Q: What does DFT-r2SCAN give for the Sc-Ru-Pd-Sn compound Sc3Ru2PdSn3 [P-62m, No. 189]?
A: The mean imaginary part of the interband dielectric function from 800 to 2500 nm is 22.